First-principles data

α-cristobalite SiO2(101) with a surface NH2 density of 4.9 nm⁻², band of the antisymmetric N-H stretch of weakly hydrogen-bonded NH2 bonded to Si (one mode per cell) at the reacting site before the step N-H* + SiMe3(NMe2) → N-SiMe3* + HNMe2, simulation cell of 1.6 nm²
functional: PBEsol
remark: not checked against measurements; one of several forms of this termination; rough, from few k-points
in-plane IR intensity per cell (x + y): 41 km/mol

clean Si(111)-2×2 with adatoms, band of the bend of SiH bonded to four Si (2 modes per cell) at the reacting site after the step BH3(g) → BH2* + H* (at an adatom and the nearest rest atom (bare Si and bare Si)), simulation cell of 1.5 nm²
functional: PBEsol
remark: not checked against measurements; the product may have lower forms
infrared intensity I⊥ (per cell, field perpendicular to the surface plane): 0.0 km/mol

amorphous Si3N4 with 4.3 NH2 and 4.3 NH per nm², band of the Si-N stretch of NH bonded to two Si (mixed with the rock of NH2 bonded to Si; bend of NH bonded to two Si; one mode per cell), 1.2 nm² cell
functional: r2SCAN+rVV10
remark: not checked against measurements; one small patch, and a learned potential made the glass; less sure, as it couples to atoms that were held
infrared intensity I⊥ (per cell, field perpendicular to the surface plane): 0.6 km/mol